{"formula": "CuNi2Rh", "sg": "I4/mmm, #139", "xc": "DFT (r2SCAN)", "heat of formation [eV atom⁻¹]": 0.0}
{"formula": "B2Co3Nb2", "sg": "C2/m, #12", "xc": "DFT (r2SCAN)", "heat of formation [eV atom⁻¹]": -0.4}